First-principles data

r2SCAN+rVV10 run on Cu₃Al(001) (Pmmn)/BaTe(100) (Fm-3m) (remark: this method failed a lab check: work of separation) finished: ideal work of separation = 0.934 J/m^2
r2SCAN+rVV10 run on KBr(100) (Fm-3m)/BaAu₂O₄(100) (I4₁/a), coincidence cell 2 finished: ideal work of separation = 0.635 J/m^2, shortest nearest-neighbor distance across the interface = 2.50 angstrom, interfacial dipole shift = -1.60 eV